formula & symmetry & theory & v$_{L}$ (polycrystal) [km s⁻¹] & polycrystalline transverse sound velocity [km s⁻¹] & elastic Debye temperature [K] \\
\hline
Ni$_{6}$InSb & Fm-3m & r2SCAN, from the elastic constants & 5.45 & 2.86 & 407 \\
Ba$_{2}$RhTaO$_{6}$ & Fm-3m & r2SCAN, from the elastic constants & 6.21 & 3.55 & 494 \\
MgTiN2 & R-3m & r2SCAN, from the elastic constants & 10.22 & 6.32 & 966 \\